Calculated properties

Hf3 In1 Se6 (P-31m, trigonal) by r2SCAN+rVV10 -> density 6.53 g/cm³, energy above competing phases 58 meV/atom, cohesive energy 5.23 eV/atom, states at Fermi level 0.30 per eV per atom